{"compound": "Sr₂AlSi₃", "space_group": "Imm2, no. 44", "method": "r2SCAN", "highest phonon energy [meV]": 51}
{"compound": "Ho₃Rh₉Sn₃Si₂", "space_group": "P-62m, no. 189", "method": "r2SCAN", "highest phonon energy [meV]": 55}
{"compound": "Y₅As₄P", "space_group": "I4/m, no. 87", "method": "r2SCAN", "highest phonon energy [meV]": 34}
{"compound": "Mg₂Ni₃Si", "space_group": "R-3m, no. 166", "method": "r2SCAN", "highest phonon energy [meV]": 53}
{"compound": "La₂Pd₆Zn", "space_group": "P-3m1, no. 164", "method": "r2SCAN", "highest phonon energy [meV]": 32}
{"compound": "Sc₃Ge₂S", "space_group": "Immm, no. 71", "method": "r2SCAN", "highest phonon energy [meV]": 35}
{"compound": "Ti₂NbC", "space_group": "C2/m, no. 12", "method": "r2SCAN", "highest phonon energy [meV]": 88}
{"compound": "Nb₈In", "space_group": "I4/mmm, no. 139", "method": "r2SCAN", "highest phonon energy [meV]": 30}
{"compound": "CuGeAsTe", "space_group": "R3m", "method": "PBEsol with spin–orbit coupling", "highest phonon energy [meV]": 30}
{"compound": "TaGe", "space_group": "P2₁3, no. 198", "method": "PBEsol with spin–orbit coupling", "highest phonon energy [meV]": 35}
{"compound": "Pt₃In₇", "space_group": "Im-3m, no. 229", "method": "r2SCAN", "highest phonon energy [meV]": 24}
{"compound": "LaAuSb₂", "space_group": "P4/nmm, no. 129", "method": "r2SCAN", "highest phonon energy [meV]": 19}
{"compound": "YPt₅Al₂", "space_group": "I4/mmm, no. 139", "method": "PBEsol with spin–orbit coupling", "highest phonon energy [meV]": 48}
{"compound": "rock-salt MgO", "system": "electrons as charge carriers", "method": "PBEsol on HSE06 bands", "highest phonon energy [meV]": 90}
{"compound": "HfGa2", "space_group": "I41/amd", "method": "r2SCAN", "highest phonon energy [meV]": 30}
{"compound": "Pd₂In", "space_group": "Pnma, no. 62", "method": "r2SCAN", "highest phonon energy [meV]": 25}
{"compound": "WP2", "space_group": "C2/m", "method": "PBEsol with spin–orbit coupling", "highest phonon energy [meV]": 61}
{"compound": "HfVSi", "space_group": "P4/nmm, no. 129", "method": "r2SCAN", "highest phonon energy [meV]": 49}
{"compound": "MgPdSn", "space_group": "F-43m, no. 216", "method": "PBEsol with spin–orbit coupling", "highest phonon energy [meV]": 30}
{"compound": "Zr₃Hg", "space_group": "Pm-3n, no. 223", "method": "r2SCAN", "highest phonon energy [meV]": 31}
{"compound": "MgIn₇", "space_group": "Fm-3m, no. 225", "method": "r2SCAN", "highest phonon energy [meV]": 19}
{"compound": "L12 ScIr₃", "method": "r2SCAN", "highest phonon energy [meV]": 32}
{"compound": "HfZrO₄", "space_group": "P2₁, no. 4", "system": "p-type carriers", "method": "PBEsol on HSE06 bands with spin–orbit coupling", "highest phonon energy [meV]": 98}
{"compound": "MgCu₄Sn", "space_group": "F-43m, no. 216", "method": "r2SCAN", "highest phonon energy [meV]": 39}
{"compound": "hexagonal YPdAl", "space_group": "P-62m", "method": "r2SCAN", "highest phonon energy [meV]": 35}
{"compound": "luberoite (Pt₅Se₄)", "method": "PBEsol", "highest phonon energy [meV]": 31}
{"compound": "TmAgSn", "space_group": "P6₃mc, no. 186", "method": "r2SCAN", "highest phonon energy [meV]": 22}
{"compound": "Sr₅Al₉", "space_group": "R-3m, no. 166", "method": "r2SCAN", "highest phonon energy [meV]": 41}
{"compound": "ThNiSi", "space_group": "I4₁md, no. 109", "method": "r2SCAN", "highest phonon energy [meV]": 44}
{"compound": "PtAg₇", "space_group": "Fm-3m, no. 225", "method": "r2SCAN", "highest phonon energy [meV]": 22}
{"compound": "Zr₄AlC₂S", "space_group": "P-6m2, no. 187", "method": "r2SCAN", "highest phonon energy [meV]": 72}
{"compound": "DyAl2", "space_group": "Fd-3m", "method": "r2SCAN", "highest phonon energy [meV]": 49}